According to SCAN+rVV10, AgCl4 (space group C2/m, No. 12) (remark: doubtful) has a N(E) within ~0.2 eV of EF of 0.599 states/eV per atom.
At the r2SCAN+D3(BJ) level, SiSSe (space group P21/c, No. 14) (-2% uniaxial strain parallel to [001]) shows an atomic volume of 25 Å3/atom.
According to HSE06+BSE, BaBe2ZnB2O6F2 (space group P-3, No. 147) (P = 8 GPa) has a lowest direct exciton binding energy of 1.346 eV and a refractive index at 589 nm including excitonic effects of 1.779.
According to LDA, Hf3Pd5 (space group P4/mmm) has a calculated bandgap energy of 0.0 eV.
According to OFR2, SnSiO4 (space group R3m, No. 160) (remark: doubtful: the cells may differ in a second way, such as a distortion that only some of them made, so their differences needn't come from the stated change) has an energy relative to the F-43m ordering of -35.27 meV/atom.
According to HSE12s, RhCuAl4 (space group C2/m, No. 12) has an atomic volume of 14 Å3/atom.
According to r2SCAN+rVV10, PdPtSe2O6 (space group P-1, No. 2) (-3% uniaxial strain parallel to [001]) has an electron effective mass of 1.54 m0.
At the HSE06 level, Ga2Sn4BiAs (space group Aem2) (+3.6% biaxial strain in the (001) plane) shows a N(E) within ~0.4 eV of EF of 0.100 states/eV per atom, a strain energy of 16.55 meV/atom and a mean in-plane stress (negative in compression) of 2.219 GPa.
At the r²SCAN level, NbNi2 (space group Fd-3m, No. 227) (under biaxial strain of -0.8% in the (001) plane) shows a N(E) within ~0.2 eV of EF of 1.643 states/eV per atom, a strain energy of 1.656 meV/atom and a mean in-plane stress (negative in compression) of -2.518 GPa.
According to HISS, Mn4Ni5 (space group I4/mmm) (+3% biaxial strain in the (001) plane) (remark: not the ground state) has a total magnetic moment per atom of 2.1 Bohr magnetons per atom.
According to MACE-MPA-0 (machine-learned potential), TaMoO5 (space group P4/nmm, No. 129) has a Hill-averaged shear modulus GH of 34.71 GPa, a polycrystalline Young's modulus (Hill) of 92.60 GPa, an elastic stiffness constant C11 of 137.8 GPa, an elastic stiffness constant C12 of 80.99 GPa, an elastic stiffness constant C13 of 62.00 GPa and an elastic stiffness constant C33 of 150.6 GPa.
According to r²SCAN, In2GeO (space group I-42d) has an atomic volume of 22 Å3/atom.
At the TM level, Mn2SSe (space group I41/amd, No. 141) (lattice fixed to that of Mg2SSe) shows a N(E) within ~0.2 eV of EF of 0.349 states/eV per atom, a spin polarization around the Fermi energy of 20.42 % and a largest on-site spin moment of 4.356 Bohr magnetons.
According to HSE06, HgZn3Te4 (space group I-42m) has a calculated lowest direct band-gap energy E_dir of 1.502 eV.
According to HSE06, TaWNb2Si4Sb4 (space group I4mm) has a N(E) within ~0.4 eV of EF of 0.210 states/eV per atom.
At the EAM (force field) level, MoPt4Ni4 (space group I4/mmm, No. 139) (remark: without LO-TO splitting) shows a top zone-centre optical mode of 246 cm⁻¹.